| compound | case | functional | remark | ΔE of the deepest bound state found vs. the separated reactants [eV] |
|---|---|---|---|---|
| (01-12) surface of α-AlF3 at its pentacoordinate site | ligand transfer F* + GeCl4 → Cl* + GeFCl3, which hands Cl to a top Al atom (originally bonded to 5 F), 1.92 nm² cell | ωB97M-V//r²SCAN+rVV10 | not checked against measurements | -1.05 |